crystal  symmetry  method  result
SrSnO3  Imma  r2SCAN meta-GGA  number of electrons in occupied 5s states per Sn atom 0.6; occupied Sn 5s band center relative to the valence band maximum -6.54 eV; number of electrons in occupied 5p states per Sn atom 0.9; occupied Sn 5p band center relative to the valence band maximum -3.66 eV; number of electrons in occupied 2p states per O atom 5.2; occupied O 2p band center relative to the valence band maximum -1.69 eV
CsOsWO6  Imma  r2SCAN meta-GGA  number of electrons in occupied 5p states per Cs atom 6.0; occupied Cs 5p band center relative to the valence band maximum -7.73 eV; number of electrons in occupied 5d states per Os atom 5.2; occupied Os 5d band center relative to the valence band maximum -4.56 eV; number of electrons in occupied 5d states per W atom 3.1; occupied W 5d band center relative to the valence band maximum -5.78 eV
CaVSi4O11  Pna21  r2SCAN+U  number of electrons in occupied 3d states per V atom 3.0; occupied V 3d band center relative to the valence band maximum -2.94 eV; number of electrons in occupied 3p states per Si atom 0.9; occupied Si 3p band center relative to the valence band maximum -6.48 eV; number of electrons in occupied 2p states per O atom 5.1; occupied O 2p band center relative to the valence band maximum -4.50 eV
TiCoRhGa  F-43m  r2SCAN meta-GGA  number of electrons in occupied 4s states per Ga atom 1.2; centroid of the occupied Ga 4s PDOS (EF = 0) -7.71 eV; number of electrons in occupied 4p states per Ga atom 2.6; centroid of the occupied Ga 4p PDOS (EF = 0) -3.71 eV
Ta6W5Ga  Immm  r2SCAN meta-GGA  number of electrons in occupied 4p states per Ga atom 2.5; centroid of the occupied Ga 4p PDOS (EF = 0) -3.26 eV
(NH4)2Fe(C2O4)Cl3·2H2O  P21/m  r2SCAN+U+rVV10  number of electrons in occupied 2p states per C atom 1.9; occupied C 2p band center relative to the valence band maximum -6.29 eV; number of electrons in occupied 2p states per O atom 4.8; occupied O 2p band center relative to the valence band maximum -3.48 eV; number of electrons in occupied 3p states per Cl atom 5.6; occupied Cl 3p band center relative to the valence band maximum -1.18 eV
BaAgAl2Sn  I4mm  r2SCAN meta-GGA  number of electrons in occupied 5p states per Ba atom 6.0; centroid of the occupied Ba 5p PDOS (EF = 0) -13.72 eV; number of electrons in occupied 4d states per Ag atom 9.8; centroid of the occupied Ag 4d PDOS (EF = 0) -5.54 eV; number of electrons in occupied 3p states per Al atom 2.3; centroid of the occupied Al 3p PDOS (EF = 0) -3.06 eV
CrPuO3  Pnma  r2SCAN+U  number of electrons in occupied 3d states per Cr atom 4.1; occupied Cr 3d band center relative to the valence band maximum -3.60 eV; number of electrons in occupied 6d states per Pu atom 1.2; occupied Pu 6d band center relative to the valence band maximum -5.14 eV; number of electrons in occupied 5f states per Pu atom 5.2; occupied Pu 5f band center relative to the valence band maximum -0.91 eV
Ba8Pt3S  R-3m  r2SCAN+rVV10  number of electrons in occupied 5p states per Ba atom 6.0; centroid of the occupied Ba 5p PDOS (EF = 0) -14.31 eV; number of electrons in occupied 5d states per Pt atom 9.5; centroid of the occupied Pt 5d PDOS (EF = 0) -3.08 eV; number of electrons in occupied 3p states per S atom 5.5; centroid of the occupied S 3p PDOS (EF = 0) -3.76 eV
K2NaZnH5  I4/mcm  r2SCAN meta-GGA  number of electrons in occupied 3p states per K atom 6.0; occupied K 3p band center relative to the valence band maximum -12.49 eV; number of electrons in occupied 3d states per Zn atom 10; occupied Zn 3d band center relative to the valence band maximum -5.15 eV; number of electrons in occupied 1s states per H atom 1.6; occupied H 1s band center relative to the valence band maximum -1.19 eV
La2Zn3Si6  Cmcm  r2SCAN meta-GGA  number of electrons in occupied 5d states per La atom 2.5; centroid of the occupied La 5d PDOS (EF = 0) -3.12 eV; number of electrons in occupied 4f states per La atom 0.2; centroid of the occupied La 4f PDOS (EF = 0) -1.83 eV; number of electrons in occupied 3d states per Zn atom 9.9; centroid of the occupied Zn 3d PDOS (EF = 0) -7.92 eV
C40H20F8N4O8  P-1  r2SCAN+rVV10  number of electrons in occupied 2p states per N atom 3.5; occupied N 2p band center relative to the valence band maximum -5.24 eV; number of electrons in occupied 2p states per F atom 5.2; occupied F 2p band center relative to the valence band maximum -6.27 eV